Simulation summary

Crystal, Symmetry, Case, Theory, Remark, Hole mass (harmonic mean over directions) [m_e]
orthorhombic ordered ScTa0.5Nb0.5N2O, #38, -, revPBE, doubtful, 0.525
monoclinic ZnPS3, #12, "2D form, 2 layers", GLLB-SC, -, 0.527
monoclinic ordered K0.5Li0.5TaO3, #5, -, GGA-PBEsol, doubtful, 1.599
orthorhombic ordered In0.75Al0.25P0.75Sb0.25, #39, -, BLYP+D3(BJ), doubtful: the gap is so narrow that the bands may be inverted, 0.390